Simulation summary

Q: What does DD-PBE0 on HSE06 geometries give for a nitrogen–aluminum divacancy in wurtzite AlN (charge +3, spin 3/2, about Cs symmetry, nucleus: Al with 4 N at 1.87 to 1.88 Å, 1.88 Å from the atom with the most spin, mean of 2 alike) (remark: a state with opposed spins is lower; the ground state is unsure; the isotropic part lacks core polarization)?
A: The a_iso(²⁷Al) is -9.62 MHz and the axial part b of the aluminum-27 hyperfine interaction (A∥ = A_iso + 2b) is 0.47 MHz.

Task: estimate the r²SCAN-D4/SMD//B3LYP-D4 result for the Ge–O bond-breaking reaction in aqueous OH⁻ etching of SiGe oxide, modeled by the Ge(OH)₂F-OSiH₃ cluster (3 additional explicit H₂O, etchant at 1 mol L⁻¹, associative reaction path) (remark: this method missed its lab check).
Answer: largest free energy barrier at 25 °C measured from the reactants or any preceding minimum 45.2 kJ mol⁻¹ and lg(k/s⁻¹) per bond from Eyring theory at 25 °C and c(etchant) = 1 mol/L 4.9

Task: estimate the r²SCAN+rVV10 on rev-vdW-DF2 geometries result for an ordered monolayer of the phosphonic acid C11H23O3P (R-PO(OH)2 → RPO3H* + H*, R = undec-10-enyl, H* on a surface anion) on bare Cu2O(111) (4.84 molecules per nm², 3 per cell) (remark: not checked against measurements; a non-stoichiometric surface may be more stable; not every molecule is bonded to the surface; protons moved, so the layer isn't quite the equation's product; includes a rearrangement of the surface).
Answer: energy change per molecule on reaction of the gas with the uncoated surface (negative if energy is released) -2.94 eV

Task: estimate the a collision-limit estimate on CCSD(T)//PBE0-D3(BJ) with Lindemann falloff result for the gas-phase reaction Rh(Me-amd)(CO)2 → Rh(CO)2 + Me-amd (Me-amd: N,N'-dimethylacetamidinate) (remark: not checked against measurements; the program warned about an electronic state).
Answer: log10(k_max / s⁻¹) at 300 °C in 100 Pa N₂, with k_max an upper bound on the rate constant -17.5

Task: estimate the DFT (r2SCAN) result for an O atom (neighbours Ga at 1.84 Å (which has 4 O), Zn at 1.92 Å (4 O), Zn at 1.94 Å (4 O); H at 2.15 Å; 2.15 Å from the defect) at interstitial H (charge 0; as H on metal; nearest metals Zn at 1.7 Å, Ga at 2.0 Å, Zn at 2.3 Å, Ga at 2.5 Å and Ga at 3.4 Å) in amorphous In-Ga-Zn oxide (In:Ga:Zn = 1:1:2) (remark: a learned potential made the glass; the structure isn't a minimum in HSE06; this form is never the stable one in HSE06).
Answer: spin-up minus spin-down s-electron count in the atomic PAW sphere 0.007 electrons and n_p↑ − n_p↓ within the atomic PAW sphere 0.188 electrons

Q: What does DFT (r2SCAN) give for CoAl in Pm3̄m (under [111] uniaxial tensile stress) (remark: run without spin, though a magnetic state lies lower at the highest stress)?
A: The relative change in volume ΔV/V_0 under 15% tensile strain is 9.0 %, the relative change in volume ΔV/V_0 under 17.5% tensile strain is 10.4 %, the relative change in volume ΔV/V_0 under 20% tensile strain is 11.7 %, the relative change in volume ΔV/V_0 under 22.5% tensile strain is 13.0 %, the relative change in volume ΔV/V_0 under 25% tensile strain is 14.2 % and the relative change in volume ΔV/V_0 under 27.5% tensile strain is 15.5 %.

Task: estimate the HSE06-D3(BJ)//r²SCAN+rVV10 result for the reaction O-[C3H9Si]* + Mo(NtBu)2(NMe2)2 → O-Mo(NtBu)2(NMe2)* + [C3H9Si]NMe2 (Mo(NtBu)2(NMe2)2 = bis(tert-butylimido)bis(dimethylamido)molybdenum) at a full inhibitor layer of (dimethylamino)trimethylsilane (bound by SiMe3(NMe2) + H* → SiC3H9* + C2H7N; 2.7 per nm²) on amorphous Al₂O₃ with 7.2 OH/nm² (lateral cell area: 1.11 nm²) (remark: not checked against measurements; crowded by its periodic images; one patch of a glass that a learned potential made; the slab has a lower form).
Answer: activation barrier from the adsorbed state 2.42 eV

Task: estimate the harmonic transition-state theory on optB88-vdW//rev-vdW-DF2 result for SiH₃SiH₂SiH₂* → SiH₃SiH₂* + SiH₂* on Si-terminated RhSi(011) (MnP type, lattice parameters b < a < c) (remark: the same calculation in rev-vdW-DF2 missed its lab check on barriers; an adsorbate has partly split; the saddle has no imaginary mode on a rigid slab).
Answer: log₁₀(k_−1/s⁻¹), reverse step, per site with θ = 1 for each reacting adsorbate, T = 300 °C 3.1

Task: estimate the vdW-DF2 result for HF/O-terminated TiN(111), O filling the next N layer, one in three O bearing H (molecularly adsorbed at 1.08 per nm²) (remark: not checked against measurements; an idealized termination).
Answer: binding energy to the surface (negative if bound) -0.56 eV

Q: What does PBE0-D3(BJ)/SMD//B3LYP-D4 with no outer waters give for the aqueous half-reaction [MoOF(OH)4]²⁻ + H⁺ + e⁻ ⇌ [MoF(OH)5]²⁻ (remark: the same calculation in ωB97M-V/SMD missed its lab check; the method's mean absolute error on like measurements is 0.38 V)?
A: The E° vs SHE is -0.39 V.

Q: What does B2GP-PLYP-D3(BJ)//ωB97X-D3(BJ) give for the gas-phase dissociative electron attachment e⁻ + TiCl2(NMe2)2 → TiCl2(NMe2)⁻ + NMe2 (remark: not checked against measurements)?
A: The E_th (thermochemical, 0 K) is 2.37 eV.

Q: What does r²SCAN+rVV10 give for monoclinic (P21/c) HfO2 with Ba on 3.12% of the cation sites and Nb on 6.25% of the cation sites (stress-free, one quasi-random Hf29Nb2BaO64 cell)?
A: The direction-averaged clamped-strain static permittivity is 19.0, the lowest principal static dielectric constant at constant strain is 15.1, the intermediate principal low-frequency dielectric constant at constant strain, ionic plus electronic is 20.1 and the largest eigenvalue of the static dielectric tensor at fixed strain is 21.7.